First-principles data

Ba2ZrPbO6 (P4/mmm), -3% uniaxial strain along [001]; PBEsol; conduction-band effective mass: 0.23 m0
ZrS2 (P21/c), +2.4% biaxial strain in the (001) plane; LDA; conduction-band effective mass: 0.66 m0
6H-silicon carbide, (0001) in-plane biaxial strain of +1.5%; PBEsol+D3(BJ); conduction-band effective mass: 0.43 m0 [experimental value: unstrained SiC (6H, P63mc): electron mass = 0.61 m_e]
Pb₂ZrSnO₆ (P4/mmm); PBEsol; conduction-band effective mass: 0.27 m0
Sn3GeS8, sheet; PW91; conduction-band effective mass: 0.39 m0
In₆TeS₅, two-dimensional structure, uniaxially strained by +1.5% along a shortest lattice vector; PBEsol; conduction-band effective mass: 0.22 m0
Ca₅As₃H (P6₃/mcm), (0001) in-plane biaxial strain of +2%; PBEsol (remark: doubtful); conduction-band effective mass: 0.93 m0
Pb₂AsTaO₆ (Pmm2), at the lattice parameters of Pb₂SbTaO₆; rev-vdW-DF2; conduction-band effective mass: 0.40 m0
InGa₃Se₃S (P3m1), at 3 GPa; rev-vdW-DF2; conduction-band effective mass: 0.10 m0
ScPb₂TaO₆ (Amm2); PBE (remark: doubtful); conduction-band effective mass: 0.35 m0
Cs₂NaLaCl₆ (cesium sodium lanthanum chloride) (P4/mmm); PBEsol; conduction-band effective mass: 2.67 m0
wurtzite AlN (P63mc), +0.8% uniaxial strain along [0001]; PBEsol+D3; conduction-band effective mass: 0.36 m0
CaPbHf₂O₆ (Amm2); r²SCAN; conduction-band effective mass: 0.77 m0
Rb2K3Cl5 (C2/m), -1.2% biaxial strain in the (010) plane; WC; conduction-band effective mass: 0.38 m0
SrPbSn₂O₆ (P4/mmm); PBE; conduction-band effective mass: 0.21 m0
ordered In₀.₇₅Ga₀.₂₅Te, two-dimensional structure, in-plane strain: +3%, biaxial; PBE; conduction-band effective mass: 0.14 m0
MgHgIn4S8 (F-43m), +1.5% biaxial strain in the (110) plane; r²SCAN; conduction-band effective mass: 0.12 m0
M'-type yttrium tantalate, +2% (010) biaxial strain, out-of-plane dimension fixed; PBEsol (remark: doubtful: the result may have an error that comes from the set-up or the analysis); conduction-band effective mass: 1.84 m0
SnF₂Br₂ (Cmmm), (010) in-plane biaxial strain of +1.2%; GLLB-SC; conduction-band effective mass: 0.48 m0
PbCdSe₂ (Cm); PBE (remark: doubtful); conduction-band effective mass: 0.62 m0
LaCuSTe (P21/c), +1.5% biaxial strain in the (010) plane, other dimensions held; PBEsol; conduction-band effective mass: 0.28 m0
Ga₂GeSiO₇ (Cm); r²SCAN; conduction-band effective mass: 0.35 m0
LaZrNO₂ (Pmma); rSCAN; conduction-band effective mass: 0.56 m0
Sr₃ZrSn₂O₉ (P-3m1); AM05; conduction-band effective mass: 0.33 m0
InGa₅Se₄S₂ (Cm); PBE+D3(BJ); conduction-band effective mass: 0.13 m0
RbCdF₃ (rubidium cadmium fluoride) (Pm-3m), -2.25% (110) biaxial strain, out-of-plane dimension fixed; PBE; conduction-band effective mass: 0.43 m0
In₂GaAlS₆ (R3); PBE; conduction-band effective mass: 0.09 m0
Y4Ti3SnO14 (R-3m), +1.5% shear strain between [1-100] and [11-20]; r²SCAN (remark: doubtful); conduction-band effective mass: 1.65 m0
W₂Mo₂Se₃STe₄, two-dimensional structure; PBE; conduction-band effective mass: 0.66 m0
Ge3Si3N8 (R3); GLLB-SC; conduction-band effective mass: 0.34 m0
Pb₂TiSnO₆ (P4/mmm), at 10 GPa; PBEsol (remark: doubtful); conduction-band effective mass: 0.68 m0
SiPCl (P1), +1.6% uniaxial strain parallel to [001]; PBEsol+D3(BJ) (remark: doubtful); conduction-band effective mass: 0.90 m0